Simulation summary

| crystal | system | theory | average AIM (Bader) charge of Y [e] | average AIM (Bader) charge of Hf [e] | average AIM (Bader) charge of Zr [e] | average AIM (Bader) charge of Ta [e] | average AIM (Bader) charge of O [e] |
|---|---|---|---|---|---|---|---|
| polar orthorhombic (Pca21) Hf0.5Zr0.5O2 with Y on 6.25% of the cation sites and Ta on 6.25% of the cation sites | -2% biaxial strain relative to the polar phase's (001) plane, lowest-energy orientation for this phase, one Hf14Zr14Y2Ta2O64 SQS cell | r²SCAN+rVV10 | 2.25 | 2.73 | 2.69 | 3.04 | -1.35 |